First-principles data

## hexagonal La5Sb3Br in No. 193
r2SCAN+rVV10 results
states at Fermi level with spin-orbit coupling: 0.59 per eV per atom

## tetragonal La2Rh4Bi3Sb in No. 115
r2SCAN meta-GGA results
states at Fermi level with spin-orbit coupling: 0.58 per eV per atom

## PrPt in Pnma
r2SCAN meta-GGA results
states at Fermi level with spin-orbit coupling: 0.53 per eV per atom

## Ti6IrSn in Pm-3
r2SCAN meta-GGA results
states at Fermi level with spin-orbit coupling: 1.08 per eV per atom